{"compound": "Au3CdNiSe4", "space_group": "P-43m", "method": "r2SCAN+rVV10", "density of states N(E) averaged over approximately EF ± 0.2 eV [states/eV per atom]": 0.525, "spin polarization P close to the Fermi level [%]": 22.41, "maximum local spin moment [μB]": 0.901}